r2SCAN+D3(BJ)-ATM predicts that the (110) surface of WRu2Zn (P4/mmm) (6.5 Å film) has a specific surface energy of 2.80 J/m².
PBEsol gives a (110) slab of PbCO<sub>2</sub>Cl (#12) (4.1 Å slab) a specific surface energy of 0.14 J/m².
PBEsol gives a (11-20) slab of Pb<sub>3</sub>Mg<sub>2</sub>S<sub>4</sub>Se (#166) (8.0 Å slab) (remark: doubtful: the cells may differ in a second way, such as a distortion that only some of them made, so their differences needn't come from the stated change) a specific surface energy of 0.41 J/m².
r²SCAN predicts that a (110) slab of Ni<sub>2</sub>Ti<sub>3</sub> (#123) (8.4 Å slab) has a specific surface energy of 1.71 J/m².
PET-OMat-S (machine-learned potential) gives a (001) slab of NiVGe (#62) (7.0 Å slab) a specific surface energy of 2.08 J/m².
TM gives a (100) slab of B<sub>5</sub>As<sub>3</sub>Sb<sub>2</sub> (#5) (7.8 Å slab) (remark: doubtful: it includes the strain energy of another functional's geometry) a specific surface energy of 1.60 J/m².
BEEF-vdW predicts that a (110) slab of Ni<sub>6</sub>Sc<sub>2</sub>Si (#12) (8.6 Å slab) (remark: doubtful: it includes the strain energy of another functional's geometry) has a specific surface energy of 2.00 J/m².
PBEsol gives a (010) slab of InSbTe<sub>4</sub> (#12) (8.6 Å slab) a specific surface energy of 0.37 J/m².
MACE-MPA-0 (machine-learned potential) predicts that a (11-20) slab of BiIn (#187) (8.6 Å slab) has a specific surface energy of 0.25 J/m².
PBEsol gives a (100) slab of Rb<sub>2</sub>AsOF<sub>5</sub> (#107) (8.9 Å slab) a specific surface energy of 0.15 J/m².
r²SCAN predicts that a (11-20) slab of CoLiRb<sub>2</sub>Cl<sub>6</sub> (#164) (13.7 Å slab) has a specific surface energy of 0.22 J/m².
HSE06 predicts that the (001) surface of Ni5GeAs2 (Immm) (16.8 Å film) (remark: doubtful: it includes the strain energy of another functional's geometry) has a specific surface energy of 1.18 J/m².
r²SCAN predicts that a (11-20) slab of Ca<sub>2</sub>SrTe<sub>3</sub> (#164) (13.6 Å slab) has a specific surface energy of 0.66 J/m².
HSE06 gives a (100) slab of Mo<sub>2</sub>V<sub>7</sub> (#12) (13.5 Å slab) (remark: doubtful: it includes the strain energy of another functional's geometry) a specific surface energy of 2.98 J/m².
PBEsol predicts that a (110) slab of V<sub>2</sub>Ta<sub>3</sub>C<sub>5</sub> (#139) (6.5 Å slab) has a specific surface energy of 1.69 J/m².
r2SCAN+D3(BJ)-ATM gives the (100) surface of HfZrSn2S8 (I-4m2) (12.5 Å film) a specific surface energy of 0.43 J/m².